DFT results

r2SCAN predicts that a neutral O vacancy in Ta2VO6 (P-31m) (cell size N_atoms = 27) has an average outward relaxation of the first-neighbor shell around the defect of 0.006 angstrom and a maximum host-atom displacement of 0.093 angstrom.
LDA gives a sheet of 1T-CrTe2 (P-3m1) (2 layers) a cleavage energy E_cl of 0.5 J/m2.
HISS gives a (1 1 0)-oriented surface of Mg3HfAu4 (P4/mmm) (t_film = 11.4 Å) a theoretical energy gap of 0.0 eV.
HSE06 gives a (11-20)-oriented surface of MnFe2Ni (P3m1) (t_film = 6.1 Å) a net magnetization of 2.8 Bohr magnetons per atom.
r2SCAN predicts that Ga-site Ge (site 2 of 3) in Ca2Au3Ga4Al (C222) (1 of 12 replaced) has a cell length a of 5.890 angstrom, a b lattice parameter of 5.892 angstrom, a c of 11.45 angstrom, an average distance from the dopant site to its 8 nearest neighbors of 2.798 angstrom and a change in average atomic volume of 0.114 %.
rev-vdW-DF2 predicts that W4O6I5Br3 (P1) has a mixing energy relative to W2O3I4 and W2O3Br4 in the C2/m structure of -3.226 meV/atom.
OFR2 predicts that Hf2IrPd (Cmcm) (remark: doubtful: it includes the strain energy of another functional's geometry) has a heat of formation of -0.9 eV per atom.
TASK predicts that ordered Ba0.5Sr0.5Se0.75Te0.25 (I4/mmm) has a direction-averaged hole mass m_h (harmonic mean) of 0.518 m₀.
r2SCAN predicts that a (11-20)-oriented surface of ordered CaZnSi0.5Ge0.5 (P-6m2) (t_film = 6.3 Å) has a theoretical energy gap of 0.0 eV.
v2-sregTM gives a (1 0 0)-oriented surface of TiAl3-type VPd3 (t_film = 5.7 Å) (remark: not the ground state) a work function of 4.6 eV.
r2SCAN gives Pt-site Co in PtAl5 (I4/mcm) (1 of 4 replaced) (remark: doubtful) a N(E) within ~0.4 eV of E_F of 0.260 states/eV per atom.
PBEsol predicts that a neutral Be-on-Al antisite in Be4CoAl (F-43m) (48 atoms per supercell, pure elements as reference) has a formation energy of 1.0 eV.